[optB86b-vdW] TiW2Mn [F-43m], (110) surface, 6.5 Å film (remark: doubtful: it includes the strain energy of another functional's geometry): surface energy γ = 3.26 J/m²
[rVV10] Cu1 O4 S1 [#11] (remark: not the ground state): net magnetic moment μ = 0.17 μ_B/atom
[r2SCAN+rVV10] A15 Nb3Rh, substitutional Cd on the Rh site (CdRh), 25% Cd: N(E) within ~0.4 eV of E_F = 0.922 states/eV per atom
[r2SCAN-L] TaNb7P8 [Cmm2]: N(E) within ~0.4 eV of E_F = 0.260 states/eV per atom
[r²SCAN] CoPdNi3 [Cm]: net magnetic moment μ = 0.89 μ_B/atom
[BLYP] C15 NbCr2 [Fd-3m]: N(E) within ~0.4 eV of E_F = 1.185 states/eV per atom
[MS-PBEl] TaCo2Al [Fm-3m], Ru substituting for Co, 1 in 16: N(E) within ~0.4 eV of E_F = 0.227 states/eV per atom, spin polarization near E_F = 98.15 %, total magnetization of the cell = 15 μ_B, largest atomic spin magnetic moment = 1.197 μ_B
[r²SCAN] ZrPd7As2 [Fmmm], Au substituting for Pd (12-fold site), 1 in 21: N(E) within ~0.4 eV of E_F = 0.436 states/eV per atom
[r²SCAN] Al1 Ga2 Mn3 [#65]: N(E) within ~0.4 eV of E_F = 0.475 states/eV per atom, spin polarization near E_F = -29.08 %, largest atomic spin magnetic moment = 3.019 μ_B
[r2SCAN+rVV10] 3R-MoTe2 [R3m]: hole effective mass (harmonic mean over directions) = 1.369 m₀
[r2SCAN+SOC] TiNbGaAl [Pmmm], Ge substituting for Ga, 1 in 8: N(E) within ~0.4 eV of E_F = 0.510 states/eV per atom
[r²SCAN] In2 Ni1 Sc2 Sn4(100) surface [#65], 6.3 Å film: average nearest-neighbor distance = 2.784 angstrom, film thickness (nucleus to nucleus) = 4.427 angstrom, min. internuclear distance = 2.624 angstrom
[rVV10] Cu2 S4 Ti1 Zn1 [#31] (remark: doubtful: it includes the strain energy of another functional's geometry): formation enthalpy = -0.86 eV atom⁻¹
[r2SCAN+D3(BJ)-ATM] Mo1 Nb1 S2 Se2 [#8]: N(E) within ~0.2 eV of E_F = 0.511 states/eV per atom
[MS-B86bl] C1 Si1 V3 [#62], neutral C monovacancy (v_{C}), 40-atom cell, from the pure elements (remark: doubtful: it includes the strain energy of another functional's geometry): E_form = 1.75 eV
[PBEsol] Ba1 Cu8 P4(100) surface [#2], 10.1 Å film: calculated electronic band gap = 0.00 eV